Simulation summary

Within DFT-LDA, a SnS-type SnGeSSe monolayer with Ge and Se on top and Sn and S on the bottom (relaxed from a polar start) (remark: not checked against measurements) is found to have an armchair lattice parameter a_ac of 4.066 Å, a lattice parameter (zigzag) of 3.962 Å, a thickness measured from the bottom atomic plane to the top atomic plane of 2.66 Å, a cation off-centering along the armchair direction of 0.211 Å, a 2D electric polarization in the plane of the sheet of 230 pC/m and a voltage of the top-side vacuum with respect to the bottom-side vacuum of -0.424 V.